Calculated properties

r²SCAN+rVV10 predicts that an unsupported 6-cation-layer Hf$_{0.5}$Zr$_{0.5}$O$_2$ (001) slab cleaved from the antipolar Pbca phase (indexed using lattice parameters 10.0, 5.2 and 5.1 Å, Hf planes alternating with Zr planes, 2 O-to-NH exchange(s) per 53 Å² on each of the two surfaces) (remark: not checked against measurements; sensitive to the arrangement of H; the k-mesh can miss a band edge) has an electron affinity (from the bulk band edge, mean of both faces) of 2.59 eV.
HSE06 on r²SCAN+rVV10 geometries gives a free-standing (001) film of 6 cation layers cut from tetragonal (P42/nmc) HfO2 (indexed on a 3.6 × 3.6 × 5.2 Å cell, with 4 H2O taken up on each face per 25 Å² cell) (remark: not checked against measurements; it may have no barrier to the lower form; some molecules are loosely bound and turn easily; sensitive to the arrangement of H; only metastable; the k-mesh can miss a band edge) an electron affinity (from the bulk band edge, mean of both faces) of 2.04 eV.